formula; system; theory; remark; result
IrSi/AlSb(001) metal-semiconductor junction; -; r²SCAN; -; specific interface energy γ_i 0.65 J/m2
NiSi(001)/Si(001) junction with Ir replacing Ni at the interface; 1.12×10¹⁴ per cm²; r²SCAN; "an idealized interface; this method failed its lab check"; "electron Schottky barrier height 0.68 eV; SBH for holes 0.10 eV"
cubic GaSb(110)/rhombohedral RbYS2(10-14) interface; -; r²SCAN+rVV10; -; "work of separation W_sep 0.39 J/m2; shortest nearest-neighbor distance across the interface 2.45 Å; interface dipole 1.37 eV"
AlP0.625Sb0.375/Zn0.9375Mg0.0625Se on Ge(110); -; HSE06+SOC; -; "valence band step from Zn0.9375Mg0.0625Se to AlP0.625Sb0.375 1.082 eV; computed E_g(AlP0.625Sb0.375) 1.252 eV; computed E_g(Zn0.9375Mg0.0625Se) 2.373 eV"
PtS2/MoTeSe bilayer; -; r²SCAN+rVV10 with HSE06 band edges; -; conduction band step from MoTeSe to PtS2 -0.080 eV
GaAs/GaAs0.25P0.75 heterojunction grown on GaAs(001); -; HSE06+SOC; -; "conduction band step from GaAs to GaAs0.25P0.75 0.151 eV; valence band step from GaAs0.25P0.75 to GaAs 0.195 eV; computed E_g(GaAs) 1.304 eV; computed E_g(GaAs0.25P0.75) 1.650 eV"
orthorhombic perovskite YScO3(001) on a hexagonal Si3N4(10-10) substrate; -; r²SCAN+rVV10 with HSE06 band edges; -; "valence band step from Si3N4 to YScO3 -1.76 eV; conduction band step from Si3N4 to YScO3 -1.24 eV"
cubic BeSe(110) on a trigonal Rb2PtC2(10-10) substrate; -; r²SCAN+rVV10 with HSE06 band edges; -; "valence band step from Rb2PtC2 to BeSe -3.22 eV; conduction band step from Rb2PtC2 to BeSe -1.37 eV"